| Crystal | Method | Valence offset (film less substrate) [eV] | Conduction offset (film less substrate) [eV] |
|---|---|---|---|
| Pnnm RuSb2(101) on P42/mnm SnO2(100), fit 2 | r²SCAN+rVV10 with HSE06 band edges | 3.41 | 1.08 |
| Fddd RuGa2(010) on Pnma Ca2Ge(100) | r²SCAN+rVV10 with HSE06 band edges | 0.600 | 0.494 |
| cubic BaO (100)/tetragonal ZnSnP2 (100) interface | r²SCAN+rVV10 with HSE06 band edges | -2.03 | -0.518 |
| cubic SrS (100)/cubic RbH (100) interface | r²SCAN+rVV10 with HSE06 band edges | 0.752 | 0.267 |